YAG (Y3Al5O12) was studied in vdW-DF2, where its single-crystal elastic constant C33 equals 292 GPa, its single-crystal elastic constant C44 equals 105 GPa and its single-crystal elastic constant C66 equals 105 GPa. Measurements on Y3Al5O12 (Ia-3d) find a C44 of 115 GPa (cubic).